Simulation summary

[PET-OMAD-S (machine-learned potential)] In2Al2NPAs2 (Pmm2): mixing energy relative to In4NPAs2 and Al4NPAs2 in the Pmm2 structure = 35.57 meV atom⁻¹
[DFT-PBEsol] InAl3NPAs2 (Pmm2): mixing energy relative to In4NPAs2 and Al4NPAs2 in the Pmm2 structure = -5.513 meV atom⁻¹